CaTe(100) (Fm-3m)/Ca4Al6O13(100) (I-43m) by r2SCAN+rVV10 => W_sep 0.998 J m-2, shortest film–substrate distance 2.19 angstrom, interface dipole 2.39 eV